First-principles data

- gaseous SnH2(AsH3), name: (arsine)dihydridotin: ωB97M-V//ωB97X-D3(BJ) proportion of Sn 5p character in the extra electron's orbital in the optimised anion structure 83 %, proportion of H 1s character in the extra electron's orbital in the optimised anion structure 8 %, r.m.s. radius of the attached electron's orbital in the geometry-optimised anion 2.6 Å
- gaseous SnH2Br, name: bromodihydridotin: ωB97M-V//ωB97X-D3(BJ) proportion of Sn 5p character in the extra electron's orbital in the optimised anion structure 51 %, proportion of Sn 5s character in the extra electron's orbital in the optimised anion structure 21 %, proportion of H 1s character in the extra electron's orbital in the optimised anion structure 14 %, proportion of Br 4p character in the extra electron's orbital in the optimised anion structure 12 %, r.m.s. radius of the attached electron's orbital in the geometry-optimised anion 2.0 Å